[r2SCAN] Co5Al4Ge (space group P4/mmm), (100) surface, ending in 5 Co over Al4Ge: work function = 4.32 eV
[HSE06] ZrRhBi intermetallic (space group F-43m, #216), (111) slab, outermost layer Bi, subsurface Rh, from the bulk band edges: electron affinity = 3.35 eV